## wurtzite GaN [P63mc], Zn on Ga's site next to Zn on Ga's site, charge 0, spin 1, about Cs symmetry, nucleus: Ga with 4 N at 1.93 to 1.95 Å, 1.93 Å from the atom with the most spin
DFT-HSE06 results
remark: probably depends on the cell's size; the sign means little, as η is near 1
quadrupole coupling eQVzz/h of ⁶⁹Ga: 3.21 MHz
field-gradient asymmetry η: 0.90